Calculated properties

amorphous phase of Zn2SiO4, reaction Zn-O + CH3OH → Zn-OCH3 + H-O of one molecule with one Zn-O bond, barrier top at a typical 1.97 Å bond, attacked Zn 4-fold coordinated by O, leaving O bound to 1 Si and 2 Zn at 117° and 130° to the bond by r2SCAN+rVV10 (remark: a learned potential made the glass; other bonds change too; leaves out any barrier to the bond's final parting) -> internuclear distance r between the attacked zinc and the leaving oxygen 2.96 Å, distance between the attacked Zn and the O of the molecule 1.92 Å, separation of the migrating hydrogen from the molecule-derived oxygen 2.92 Å, distance between the leaving-group oxygen and the transferring hydrogen 0.98 Å